| formula | case | functional | remark | result |
|---|---|---|---|---|
| initially clean Al(100) surface with Cl at a coverage of 0.8 × 10¹⁴ cm⁻² | recoil ejection of Cl from the surface, topmost Cl, bonded to 2 Al atoms of the slab, initial velocity along the outward normal, 1.27 nm² supercell, T = 0 K | r²SCAN | this method missed its lab check on differences between elements' cohesive energies | unrelaxed removal energy of neutral Cl (all atoms fixed) 3.43 eV |
| Si(111), with one H on each top Si atom | recoil ejection of H from the surface, kick 50° from the outward normal at a random open azimuth to the H atom, which has 1 H-Si bond to the surface and is outermost, 1.15 nm² cell at 0 K | r²SCAN | this method missed its lab check on differences between elements' cohesive energies | unrelaxed removal energy of neutral H (all atoms fixed) 3.51 eV |
| initially clean Mo(100) surface with N at a coverage of 10.1 × 10¹⁴ cm⁻² | recoil ejection of Mo from the surface, surface-normal outward recoil, Mo with 9 Mo-Mo / 4 Mo-N bonds to the surface, 0.25 Å below the topmost atom, lateral cell 0.79 nm², 0 K | r²SCAN | this method missed its lab check on differences between elements' cohesive energies | unrelaxed removal energy of neutral Mo (all atoms fixed) 7.60 eV |
| Si0.5Ge0.5(100)-(2×1), with one H on each dimer atom, then modified (H replaced by Cl: 1.6 per nm²) | recoil ejection of SiCl from the surface, kick along the outward normal to the group SiCl as a whole, which has 3 Si-Ge bonds to the surface and whose Si lies 1.94 Å below the highest atom, 1.22 nm² cell at 0 K | r2SCAN+rVV10 on r2SCAN geometries | not checked against measurements | single-point removal energy of neutral SiCl with no geometry optimization 6.07 eV |
| rearranged form of amorphous Al2O3 with F, then modified (O replaced by 2 F: 0.9 per nm²) | recoil ejection of AlF2 from the surface, recoil group: whole AlF2, direction: outward normal, Al-O bonds to surface: 2, depth of group's Al below highest atom: 1.32 Å, cell: 1.11 nm², temperature: 0 K | r2SCAN+rVV10 on r2SCAN geometries | not checked against measurements; a learned potential made the glass | single-point removal energy of neutral AlF2 with no geometry optimization 7.94 eV |
| TiN(100) with 3 F substituted for each N at 8.4 per nm², from the bare surface | recoil ejection of F from the surface, PKA: outermost F with 1 F–Ti bond to the surface, direction: outward normal, cell: 0.71 nm², temperature: 0 K | RPBE on r2SCAN geometries | not checked against measurements | unrelaxed removal energy of neutral F (all atoms fixed) 6.18 eV |
| amorphous InGaZnO4 with 2 F substituted for each O at 7.7 per nm², from the bare surface | recoil ejection of ZnF from the surface, kick along the outward normal to the group ZnF as a whole with ligands that it shared with its neighbours, which has 1 Zn-O, 3 Zn-F and 1 F-Ga bonds to the surface and whose Zn lies 1.01 Å below the highest atom, 1.16 nm² cell at 0 K | RPBE on r2SCAN geometries | not checked against measurements; a learned potential made the glass | single-point removal energy of neutral ZnF with no geometry optimization 6.58 eV |
| hydroxylated monoclinic-HfO2(001) slab with 7.6 nm⁻² bridging OH | recoil ejection of O from the surface, O recoil perpendicular to and away from the surface, site 0.78 Å below the outermost atom, 2 O–Hf surface bonds, cell area 1.06 nm², 0 K | r²SCAN | not checked against measurements | unrelaxed removal energy of neutral O (all atoms fixed) 9.71 eV |
| bare α-quartz SiO2(0001) surface, its dangling bonds closed by Si–O–Si bridges, with HCl added (7.0 per nm²) | recoil ejection of HCl from the surface, 1.44 nm² cell at 0 K, HCl (no covalent bonds to the surface, Cl highest) kicked as a whole along the outward normal | RPBE on r2SCAN geometries | not checked against measurements | single-point removal energy of neutral HCl with no geometry optimization 0.06 eV |
| oxygen-modified germanium (100) (starting surface: clean, p(2×2) asymmetric dimers, amount added: 0.8 atoms/nm²) | recoil ejection of Ge from the surface, surface-normal outward recoil, Ge with 2 Ge-Ge / 1 Ge-O bonds to the surface, 0.07 Å below the topmost atom, lateral cell 1.28 nm², 0 K | HSE06 on r2SCAN geometries | the same calculation in r2SCAN missed its lab check on differences between elements' cohesive energies | unrelaxed removal energy of neutral Ge (all atoms fixed) 5.91 eV |
| initially clean Cu(110) surface with N at a coverage of 2.8 × 10¹⁴ cm⁻² | recoil ejection of N from the surface, N recoil perpendicular to and away from the surface, site 0.02 Å below the outermost atom, 4 N–Cu surface bonds, cell area 0.72 nm², 0 K | PBEsol on r2SCAN geometries | the same calculation in r2SCAN missed its lab check on differences between elements' cohesive energies | unrelaxed removal energy of neutral N (all atoms fixed) 5.50 eV |
| hydroxylated MgO(111), with 13.1 bridging OH per nm² | recoil ejection of H from the surface, PKA: outermost H with 1 H–O bond to the surface, direction: outward normal, cell: 0.91 nm², temperature: 0 K | HSE06 on r2SCAN geometries | not checked against measurements | unrelaxed removal energy of neutral H (all atoms fixed) 5.38 eV |
| uncovered Ir(111) substrate | recoil ejection of Ir from the surface, kick along the outward normal to the outermost Ir, 9 Ir-Ir bonds to the surface, 0.76 nm² cell at 0 K | PBEsol on r2SCAN geometries | the same calculation in r2SCAN missed its lab check on differences between elements' cohesive energies | unrelaxed removal energy of neutral Ir (all atoms fixed) 10.39 eV |
| β-Si3N4(0001) with 6.0 nm⁻² surface Si–H species and 6.0 nm⁻² NH | recoil ejection of N from the surface, N recoil perpendicular to and away from the surface, site 1.01 Å below the outermost atom, 3 N–Si surface bonds, cell area 1.50 nm², 0 K | RPBE on r2SCAN geometries | not checked against measurements | unrelaxed removal energy of neutral N (all atoms fixed) 10.47 eV |